a-Si3N4 with 4.3 NH2/nm² and 4.3 NH/nm², butanoic acid adsorbed, 1.16 nm² cell
functional: r2SCAN+rVV10
remark: not checked against measurements; one patch of a glass that a learned potential made; the slab has a lower form
adsorption energy of the intact molecule, negative when bound: -1.13 eV

bare W(110) slab, MoCl5 adsorbed on a full inhibitor layer of N,N-dimethylaniline (bound by PhNMe2 → C8H10N* + ½ H2; 2.0 per nm²), less one molecule per cell,, 1.48 nm² cell
functional: r2SCAN+rVV10
remark: not checked against measurements
adsorption energy of the intact molecule, negative when bound: -6.84 eV

hydroxylated monoclinic ZrO2(-111), with 4.5 bridging OH per nm², pyridine adsorbed, 1.33 nm² cell
functional: ωB97M-V//r2SCAN+rVV10
remark: not checked against measurements; includes a rearrangement of the surface
adsorption energy of the intact molecule, negative when bound: -1.25 eV

bare Ru(0001) slab, dicarbonyl(cyclopentadienyl)cobalt adsorbed on a full inhibitor layer of butanethiol (bound by BuSH → C4H9S* + ½ H2; 5.7 per nm²), 1.57 nm² cell
functional: rev-vdW-DF2//r2SCAN+rVV10
remark: not checked against measurements
adsorption energy of the intact molecule, negative when bound: -0.33 eV

amorphous Al2O3 with 7.2 OH per nm², pyrrole adsorbed, 1.11 nm² cell
functional: ωB97M-V//r2SCAN+rVV10
remark: not checked against measurements; includes a surface proton's move; one patch of a glass that a learned potential made; the slab has a lower form
adsorption energy of the intact molecule, negative when bound: -1.00 eV

bare Mo(110), FC6H4NH2 adsorbed, 1.12 nm² cell
functional: r2SCAN+rVV10
adsorption energy of the intact molecule, negative when bound: -3.29 eV

bare TiN(100) surface, tricarbonyl(1,3-cyclohexadiene)ruthenium adsorbed, 1.16 nm² cell
functional: RPBE//r2SCAN+rVV10
remark: not checked against measurements
adsorption energy of the intact molecule, negative when bound: 0.68 eV

OH/H-terminated Si(100)-(2×1) (one of each per dimer, all OH on the same side of the dimer row), aniline adsorbed, 1.18 nm² cell
functional: rev-vdW-DF2//r2SCAN+rVV10
remark: not checked against measurements
adsorption energy of the intact molecule, negative when bound: -0.76 eV

amorphous Ta2O5 with 4.7 OH per nm², MoO2Cl2 adsorbed on a full inhibitor layer of acetic acid (bound by AcOH + OH* → C2H3O2* + H2O; 3.9 per nm²), less one molecule per cell,, 1.27 nm² cell
functional: HSE06-D3(BJ)//r2SCAN+rVV10
remark: not checked against measurements; one patch of a glass that a learned potential made; the slab has a lower form
adsorption energy of the intact molecule, negative when bound: -1.91 eV

amorphous SiO2 with 4.1 OH per nm², WF6 adsorbed on a full inhibitor layer of bis(dimethylamino)dimethylsilane (bound by SiMe2(NMe2)2 + H* → SiC4H12N* + C2H7N; 2.1 per nm²), less one molecule per cell,, 1.45 nm² cell
functional: HSE06-D3(BJ)//r2SCAN+rVV10
remark: not checked against measurements; one patch of a glass that a learned potential made; the reference layer relaxed to a lower form; the slab has a lower form
adsorption energy of the intact molecule, negative when bound: -0.53 eV

AlN(0001), with NH2 on three in four of the top Al atoms and NH3 on the rest, carrying the product of Ru(tmm)(CO)3 → Ru(tmm)(CO)2* + CO, H2 adsorbed, 1.00 nm² cell
functional: HSE06-D3(BJ)//r2SCAN+rVV10
remark: not checked against measurements; the polar slab has an unscreened field; the precursor's own reaction is doubtful
adsorption energy of the intact molecule, negative when bound: -0.09 eV

bare Pt(111) slab, MoOCl4 adsorbed, 1.07 nm² cell
functional: optB88-vdW//r2SCAN+rVV10
remark: not checked against measurements; its electronic state is in doubt
adsorption energy of the intact molecule, negative when bound: -1.81 eV

amorphous HfO2 with 6.7 OH per nm², HfCl4 adsorbed on a full inhibitor layer of (dimethylamino)trimethylsilane (bound by SiMe3(NMe2) + H* → SiC3H9* + C2H7N; 2.5 per nm²), less one molecule per cell,, 1.19 nm² cell
functional: optB88-vdW//r2SCAN+rVV10
remark: not checked against measurements; includes a rearrangement of the surface; one patch of a glass that a learned potential made
adsorption energy of the intact molecule, negative when bound: -2.37 eV

bare Cu(111) slab, tricarbonyl(2,3-dimethylbutadiene)ruthenium adsorbed on a full inhibitor layer of acetic acid (bound by AcOH → C2H3O2* + ½ H2; 6.7 per nm²), less one molecule per cell,, 1.48 nm² cell
functional: rev-vdW-DF2//r2SCAN+rVV10
remark: not checked against measurements; the inhibitors move aside, over an unknown barrier
adsorption energy of the intact molecule, negative when bound: -0.49 eV

amorphous MoO3 surface bearing 4.1 OH groups per square nanometer, a model of the native oxide on Mo metal, HfCl4 adsorbed on a full inhibitor layer of butylphosphonic acid (bound by BuPO3H2 + OH* → PC4H10O3* + H2O; 3.4 per nm²), 1.46 nm² cell
functional: r2SCAN+rVV10
remark: not checked against measurements; a structure isn't fully relaxed; includes a rearrangement of the surface; one patch of a glass that a learned potential made
adsorption energy of the intact molecule, negative when bound: -1.37 eV

Si0.5Ge0.5(100), with OH on each dimer's Si and H on its Ge, on alternate sides of the row, aniline adsorbed, 1.22 nm² cell
functional: ωB97M-V//r2SCAN+rVV10
remark: not checked against measurements; one random arrangement of the alloy
adsorption energy of the intact molecule, negative when bound: -0.79 eV

bare Co(0001) slab, bis(ethylcyclopentadienyl)ruthenium adsorbed on a full inhibitor layer of bis(dimethylamino)dimethylsilane (bound by SiMe2(NMe2)2 → SiC6H17N2* + ½ H2; 0.7 per nm²), 1.47 nm² cell
functional: r2SCAN+rVV10
remark: not checked against measurements; the inhibitors move aside, over an unknown barrier
adsorption energy of the intact molecule, negative when bound: -0.55 eV

bare WC(0001), ending in W, H2 adsorbed, 0.88 nm² cell
functional: optB88-vdW//r2SCAN+rVV10
remark: not checked against measurements
adsorption energy of the intact molecule, negative when bound: -0.41 eV